r2SCAN + T-matrix and Boltzmann transport gives interstitial Al in cubic GaSb (N_defect = 1e20 cm^-3, charge state +1, free-carrier scattering omitted) (remark: this method missed its lab check on dopants that give free carriers; the defect's scattering is probably a little low) an avg. phonon-defect relaxation rate 1/τ_def (f = 0.5 THz) of 0.063 ns⁻¹, an avg. phonon-defect relaxation rate 1/τ_def (f = 1 THz) of 2.1 ns⁻¹, an avg. phonon-defect relaxation rate 1/τ_def (f = 1.5 THz) of 56 ns⁻¹, an avg. phonon-defect relaxation rate 1/τ_def (f = 2 THz) of 54 ns⁻¹ and an avg. phonon-defect relaxation rate 1/τ_def (f = 3 THz) of 100 ns⁻¹.